DFT results

Calculations on Si6 Ti2 V1 in C222, no. 21 with r2SCAN yield a permittivity at 633 nm (ε1) of 10 and a permittivity at 633 nm (ε2) of 18.